First-principles data

We ran DD-PBE0 on the nitrogen-on-oxygen substitutional defect in InGaZnO4 (amorphous, 3 K/ps cooling) (nearest neighbors of the original O atom: Ga (1.85 Å), Zn (1.96 Å), In (2.16 Å), In (2.38 Å)) (remark: a learned potential made the glass; not checked against measurements, and a related check on crystals missed; a single hole may be bound too weakly; one site in one model) and found that its charge-state transition level (1+/0) under the CBM is 1.21 eV, its charge-state transition level (0/1−) under the CBM is 2.15 eV, its charge-state transition level (1+/0) referenced to the VBM is 2.28 eV and its charge-state transition level (0/1−) referenced to the VBM is 1.34 eV.